Calculated properties

formula; space group; system; method; remark; result
gaseous IrF2; -; name: iridium difluoride; ωB97X-D3(BJ); -; "iridium–fluorine distance (centre to ligand) 1.850 Å; fluorine–iridium–fluorine angle 180 degrees"
second intermediate in the aqueous cleavage of the Si-O bond of Si(OH)3-OH by HF2⁻; -; "3 further explicit waters, etchant at 1 mol/L, associative path; at this point: adduct"; B3LYP-D4/C-PCM; -; "length of the Si–O bond to the leaving group 1.816 Å; Si–F distance to the incoming group 1.729 Å; angle of the new bond relative to the bond to the leaving group 179 degrees"
4H-silicon carbide; -; interstitial cobalt, 4H polytype, charge 0, spin 1/2, about Cs symmetry, nucleus: C with 4 Si at 1.81 to 1.95 Å and 1 Co at 1.98 Å, 1.98 Å from the atom with the most spin; DD-PBE0 on HSE06 geometries; this charge is never the stable one; "isotropic ¹³C hyperfine coupling constant -4.37 MHz; dipolar ¹³C hyperfine coupling constant T (A∥ = a_iso + 2T) 2.64 MHz; spin-up minus spin-down electron count in the atom's Voronoi cell 0.011 electrons"
gaseous W(NH3)⁺; -; cation of: amminetungsten; ωB97M-V//ωB97X-D3(BJ); -; spin multiplicity of the lowest electronic state 6
tetragonal rutile stannic oxide; -; pair made of interstitial hydrogen and substitutional nitrogen on the oxygen site, charge +1, spin 1/2, about Cs symmetry, nucleus: Sn with 5 O at 2.02 to 2.24 Å and 1 N at 2.10 Å, 2.1 Å from the atom with the most spin, mean of 2 alike; DFT-HSE06; a lower, rearranged state exists; "spin-up minus spin-down electron count in the atom's Voronoi cell -0.006 electrons; PAW-sphere s spin population of the atom -0.009 electrons; l = 1 component of the spin population in the atom's PAW sphere -0.009 electrons; d-projected spin magnetization within the atom's PAW sphere 0.003 electrons; f-orbital spin population in the atom's PAW sphere 0.004 electrons"
hexafluorobutadiene adsorbed on amorphous Si3N4 with 4.3 NH2 and 4.3 NH per nm²; -; undissociated, 0.86 molecules/nm²; RPBE-D3//r2SCAN+rVV10; "not checked against measurements; one small patch, and a learned potential made the glass; the surface is metastable, as it has a lower form; at best metastable, as a reacted form is lower in r2SCAN+rVV10"; electronic adsorption energy ΔE_ads, exothermic negative -0.41 eV
HfF4(100) with a single HfF4 unit added; -; ligand transfer F* + Si(CH3)4 → CH3* + SiF(CH3)3, which hands CH3 to the added Hf atom (originally bonded to 6 F), A = 1.52 nm² per surface cell; RPBE//r2SCAN+rVV10; r2SCAN+rVV10 missed its lab check on barriers; "E(TS) − E(adsorbed state) 1.65 eV; energy of the transition state relative to the isolated reactants 1.94 eV; reverse activation barrier relative to the adsorbed products 1.26 eV; effective barrier including desorption, defined as the largest rise from any state to a later state 1.94 eV"
zircon-type ZrSiO4; -; interstitial hydrogen; G₀W₀@r2SCAN + r2SCAN relaxation energies; "a lower state may be missing; the host's gap may be too narrow; not converged with the cell's size; not checked against measurements"; (+1/-1) transition level above the valence band 5.09 eV
gas-phase ion-pair formation e⁻ + ZrCl2(OMe)2 → ZrCl2(OMe)⁺ + OCH3⁻ + e⁻; -; -; r2SCAN-D4//ωB97X-D3(BJ); not checked against measurements; thermodynamic threshold (T = 0 K) 10.43 eV
Cl-covered NiAl(110) at a coverage of 1.1 Cl atoms/nm², starting from the clean surface; -; reaction Cl(g) → Cl(surface), A = 0.92 nm² per surface cell; rev-vdW-DF2//r2SCAN+rVV10; r2SCAN+rVV10 missed its lab check; integral reaction energy at this coverage, averaged from zero coverage -3.26 eV
amorphous Al2O3 with 7.2 OH per nm²; -; "reaction [C5H7O2]* + Mo(CO)6 → [C5H7O2]Mo(CO)5* + CO at a full inhibitor layer of acetylacetone (enol) (bound by Hacac + OH* → C5H7O2* + H2O; 3.6 per nm²), less one molecule per cell,, 1.11 nm² cell"; r2SCAN+rVV10; "one patch of a glass that a learned potential made; the slab has a lower form"; "transition-state Bader charge of the reacting O atom -1.22 e; transition-state Bader charge of the reacting Mo atom 1.47 e; transition-state Bader charge of the reacting C atom 1.17 e"
In-Ga-Zn oxide (amorphous, 2:1:2 metal atomic ratio); -; "O atom (bonded to 1 In and 2 Zn; 3.18 Å from the defect) at an O vacancy (charge 0; the missing O was bonded to 2 In and 2 Zn; nearest metals Zn at 1.8 Å, In at 1.9 Å, Zn at 2.2 Å, In at 2.5 Å and In at 2.9 Å)"; DFT-r2SCAN; "such values missed their lab check; a learned potential made the glass; it may ionize in a larger cell"; "C_Q (e²qQ/h) of ¹⁷O 2.32 MHz; EFG asymmetry parameter η 0.86"
GaN (wurtzite), Zn content 12.5% and Si content 12.5% of cation sites; -; stress-free, Ga36Zn6Si6N48 SQS supercell, one configuration; DFT-HSE06; not checked against measurements; k_t² 1.3 %
the gas-phase reaction Al(CH2CHCH2)Cl2 → AlHCl2 + CH2CCH2; -; -; rev-vdW-DF2//PBE0-D3(BJ); "the same calculation in ωB97M-V missed its lab check on main-group barriers; a bond opens before this saddle, over an unknown barrier"; enthalpy of activation at 298 K for a single step 166.4 kJ/mol
pre-reaction adduct in the vapor-phase ligand substitution MoCl4 + SiH3N(CH3)2 → Mo(N(CH3)2)Cl3 + SiH3Cl; -; total spin 1; PW6B95-D3(BJ)//ωB97X-D3(BJ); not checked against measurements; enthalpy relative to the separated reactants at 298 K -83.0 kJ/mol
RuAl; Pm-3m; step along [001] on the (110) surface, unreconstructed, one layer high, from the vicinal (430) surface with terraces 14.7 Å wide, second lowest-energy edge termination in PBEsol at midway chemical potentials, whose least coordinated atom is Ru with 8 neighbours, with 0.5 fewer Al atoms per period than the crystal and its terraces would have; r2SCAN+rVV10 on rescaled PBEsol geometries; "run without spin, though a magnetic state lies lower; such dipoles came out smaller than the few measured ones"; step dipole per period along the edge (positive values lower the work function) 0.187 D